| Crystal | System | Method | Remark | E<sub>des</sub> of the etch product [eV] |
|---|---|---|---|---|
| ScF<sub>3</sub>(100) slab at its fivefold-coordinated site | reaction Sc(NMe3)2* + 3 F* → Sc vacancy + ScF3(NMe3)2(g) at a top Sc atom (originally bonded to 5 F), surface unit cell of 1.62 nm² | r²SCAN+rVV10 | not checked against measurements; a state may be metastable; includes a rearrangement of the surface; the vacancy's form may be peculiar to r2SCAN+rVV10 | 3.88 |
| fluorinated (111) surface of cubic bixbyite In<sub>2</sub>O<sub>3</sub>, 3.4 F atoms/nm² | reaction In(tfac)2* + F* → In vacancy + InF(tfac)2(g) (tfac = trifluoroacetylacetonate) at a top In atom (originally bonded to 3 O and 3 F), surface unit cell of 1.78 nm² | r²SCAN+rVV10 | not checked against measurements; a state may be metastable | 5.18 |